r2SCAN+rVV10 gives m-ZrO2(-111), initially bare, θ(HBr) = 10.5 nm⁻² (cell area 1.33 nm²) (remark: a rebuilt layer, which a real surface needn't reach; from a provisional projection) a mean ICOHP per Br-Zr bond, added Br with 1 Zr neighbors of -3.11 eV and an average Br–Zr ICOBI of added Br atoms coordinated to 1 Zr of 0.58.